Computed values

We ran MS2 on a (0001)-oriented surface of 2H-Ag (slab thickness = 4.7 Å) (remark: doubtful: it includes the strain energy of another functional's geometry) and found that its surface formation energy is 1.02 J/m2. As measured, Ag (Fm-3m) has a mean surface energy of 1.14 J/m² (crystal-vapour).

When Zn3SeS2 (space group Imm2, orthorhombic) is calculated with BLYP, the energy of mixing ΔE_mix (reference states: ZnSe and ZnS, both in space group F-43m) is 6.007 meV atom⁻¹.

When a sheet of W2MoTe2SSe3 is calculated with DFT-PBEsol, the average nearest-neighbor distance ⟨dNN⟩ is 2.516 Å, the thickness d from the bottommost to the topmost atom is 3.869 Å, the lattice parameter a is 3.321 Å, the b is 17.14 Å, the average bond length from S to its 3 closest atoms is 2.394 Å and the average bond length from Te to its 3 closest atoms is 2.703 Å.

We ran rev-vdW-DF2 on neutral Pd_S (site 3 of 3) in Ta2PdS6 (space group C2/m, monoclinic) (27-atom simulation cell) and found that its density of electronic states g(E) within roughly 0.4 eV on either side of the Fermi level is 0.151 states/eV per atom.

When neutral V_Hf in HfTiO4 (space group P21212, orthorhombic) (vs. pure elements, 24 atoms/cell) is calculated with DFT-r2SCAN, the energy of formation is 17.53 eV.

We ran DFT-PBE on Si_As (site 2 of 3) in InAl5As6 (space group P-3m1, trigonal) (1 out of 18) and found that its lattice parameter a is 3.844 Å, its cell length c is 18.32 Å, its average bond length at the dopant site (6 nearest neighbors) is 2.642 Å and its relative change in volume per atom is -0.116 %.

We ran PBE+D3 on neutral As_In (site 2 of 5) in In5P4As (space group Cm, monoclinic) (vs. pure elements, 30 atoms/cell) (remark: doubtful: it includes the strain energy of another functional's geometry) and found that its energy of formation is 1.76 eV.

When a neutral Fe-on-Ni antisite in Fe3Co2Ni (space group P4/mmm) (24-atom cell) is calculated with DFT-PBEsol, the density of electronic states g(E) within roughly 0.4 eV on either side of the Fermi level is 0.976 states/eV per atom, the spin polarisation of the electronic states near the Fermi level is -65.12 %, the total spin moment per cell is 50.72 μ_B and the largest atomic spin magnetic moment is 2.707 μ_B.

When PbSi9 (space group R3m) is calculated with DFT-r2SCAN, the formation energy from the elements is 0.15 eV atom⁻¹.

We ran PW91 on Bi_Mn in Rb2MnS2 (space group Ibam, orthorhombic) (1 out of 6) (remark: not the ground state; doubtful: it includes the strain energy of another functional's geometry) and found that its substitution energy E_sub is 2.21 eV.

We ran DFT-PBEsol on the (110) surface of WGeSi (space group I4mm) (6.9 Å film) and found that its workfunction is 4.40 eV.

When a (11-20)-oriented surface of InTiAs2 (space group P3m1, trigonal) (slab thickness = 4.2 Å) is calculated with DFT-PBE, the density of electronic states g(E) within roughly 0.2 eV on either side of the Fermi level is 0.743 states/eV per atom.

When W3Ge2Si4 (space group Fmm2, orthorhombic) is calculated with DFT-PBEsol, the density of electronic states g(E) within roughly 0.2 eV on either side of the Fermi level is 0.148 states/eV per atom.

We ran DFT-r2SCAN on Pb_Ga in AlInGaPSb2 (space group P21, monoclinic) (1 out of 4) and found that its computed HOMO-LUMO energy gap ΔEHL is 0.000 eV.

We ran HSE06@PBE on the (100) surface of InGaS2 (space group Pmn21) (5.7 Å film) and found that its valence band maximum below the vacuum level is 6.22 eV.

We ran DFT-PBE on the (111) surface of bcc Fe (space group Im-3m) (4.0 Å film) and found that its density of electronic states g(E) within roughly 0.2 eV on either side of the Fermi level is 0.978 states/eV per atom, its spin polarisation of the electronic states near the Fermi level is -38.01 % and its largest atomic spin magnetic moment is 3.030 μ_B.